First-principles data

[ωB97M-V//r2SCAN+rVV10] a-Si3N4 with 4.3 NH2/nm² and 4.3 NH/nm², bis(ethylcyclopentadienyl)ruthenium adsorbed on a full inhibitor layer of CF3COOH (bound by CF3COOH + NH2* → C2O2F3* + NH3; 3.4 per nm²), 1.16 nm² cell (remark: not checked against measurements; one patch of a glass that a learned potential made; the slab has a lower form): molecular ΔE_ads (negative for binding) = -0.83 eV